Simulation summary

PF adsorbate on NiAl(100), Al-terminated; rev-vdW-DF2 (remark: some starts fell apart, so it may be short-lived); closest P(ads)–Al(surf) contact: 2.48 Å; F–P bond length in the adsorbate: 1.65 Å